Computed values

[DFT-r2SCAN] YRh2Ga2(100) slab [P4/nmm], d_slab = 4.2 Å: specific surface energy = 1.44 J/m²
[DFT (LDA)] Fe7Co(11-20) slab [P-6m2], d_slab = 3.6 Å (remark: doubtful: it includes the strain energy of another functional's geometry): specific surface energy = 4.52 J/m²
[DFT-HSE06] InTiF5(010) slab [Imm2], d_slab = 4.5 Å (remark: doubtful: it includes the strain energy of another functional's geometry): specific surface energy = 0.13 J/m²
[DFT-HSE06] TaPt8(001) slab [I4/mmm], d_slab = 3.9 Å (remark: doubtful: it includes the strain energy of another functional's geometry): specific surface energy = 2.21 J/m²
[DFT-r2SCAN] La3CSb [P63/mmc], (10-10) surface, 12.1 Å film: specific surface energy = 0.58 J/m²
[DFT-PBEsol] TiWO3(100) slab [C2/m], d_slab = 15.6 Å: specific surface energy = 1.33 J/m²
[r²SCAN+SOC] LaPtGe3 [P2/m], (110) surface, 12.0 Å film (remark: doubtful: it includes the strain energy of another functional's geometry): specific surface energy = 0.90 J/m²
[PET-OMAD-S (machine-learned potential)] AuAsTe(010) slab [Cm], d_slab = 8.0 Å: specific surface energy = 0.74 J/m²